Calculated properties

MnIr$_4$ intermetallic [#14] by r2SCAN meta-GGA -> density 19.47 g/cm³, energy above competing phases 32 meV/atom, cohesive energy 6.52 eV/atom, states at Fermi level 0.85 per eV per atom
TiTa2O7 [P-1] by HSE06 hybrid DFT -> volume 13 Å³/atom
lanthanum silicide La$_3$Si$_2$ [#148] by r2SCAN meta-GGA -> formation energy -0.7 eV/atom
ordered Mg$_{0.2}$Hg$_{0.8}$Te [#119] by r2SCAN+rVV10 -> bulk modulus 42 GPa
lanthanum magnesium nickel nitride La$_{47}$MgNi$_{15}$N [#8], NM calculation by r2SCAN meta-GGA -> density 6.42 g/cm³, cohesive energy 4.26 eV/atom, states at Fermi level 1.051 per eV per atom
MnGa$_{15}$As$_{15}$Te [#160] by r2SCAN meta-GGA -> formation energy -0.4 eV/atom
silicon ditelluride [#186] by r2SCAN+D4 -> volume 28 Å³/atom
HfSe$_2$S [#11] by r2SCAN+rVV10 -> computed band gap 0.6 eV
Cu$_3$Be$_8$Al intermetallic [#160], (01-12) slab by r2SCAN meta-GGA -> surface energy 2.1 J/m2
magnesium zinc arsenide Mg$_2$ZnAs$_2$ [#156] by HSE06 hybrid DFT -> computed least direct gap 1.44 eV, computed band gap with spin-orbit coupling 1.07 eV
BaSrZrTiN$_4$ [#99] by the study of doping limits (r2SCAN, against HSE06's band edges) -> p-type doping limit above the valence-band top 0.53 eV, n-type doping limit below the conduction-band bottom -0.93 eV
Sr$_2$GeAs$_4$ [#122] by r2SCAN meta-GGA -> formation energy -0.8 eV/atom